Calculated properties

crystal & system & functional & remark & isotropic ⁷⁵As hyperfine coupling a [MHz] & axial ⁷⁵As hyperfine coupling b (A∥ = a + 2b) [MHz] \\
\hline
zinc-blende gallium arsenide & interstitial H atom (H$_\text{i}$), charge 0, spin 1/2, about C3v symmetry, nucleus: As with 1 H at 1.71 Å and 3 Ga at 2.42 Å, with the most spin & r2SCAN on HSE06 geometries & this charge is never the stable one; the isotropic part lacks core polarization; in a test radical the isotropic part was over 25% off the all-electron value & 204 & 129 \\